Computed values

## 2H-CuGaO2
MACE-MPA-0 (machine-learned potential) results
formation energy per atom: -1.47 eV/atom

## Y2Sc4AlInN8 (Fmmm)
MACE-MPA-0 (machine-learned potential) results
formation energy per atom: -1.44 eV/atom